Simulation summary

Task: estimate the r²SCAN result for Cl_i diffusion in titanium nitride (Ti2N) in P42/mnm (at rest Cl takes a site of N and pushes that atom out, at the highest saddle for diffusion in three dimensions, Cl next to 6 Ti, host N displaced off the lattice sites) (remark: rough, from a coarse k-mesh).
Answer: trace of the relaxation volume tensor 19.6 Å^3

Q: What does DD-r²SCAN give for Ga at the Al position complexed with C at the N position in wurtzite AlN in P63mc (in its lowest form at each charge) (remark: not checked against measurements)?
A: The relaxation volume ΔV_rel of the +1 charge state, Fermi energy at the valence band edge is 6.3 Å^3, the V_rel (q = +1, EF = CBM) is 13.3 Å^3, the slope of defect formation energy vs. (001) biaxial tensile strain, charge state +1, Fermi level at VBM is -54 meV/%, the strain derivative of the defect formation energy for uniaxial stress along [100] (tensile strain positive), charge state +1, EF at the VBM, minimum over defect orientations is -39 meV/% and the maximum strain derivative of the defect formation energy over orientations, uniaxial tension along [100], charge state +1, Fermi level at the VBM is 20 meV/%.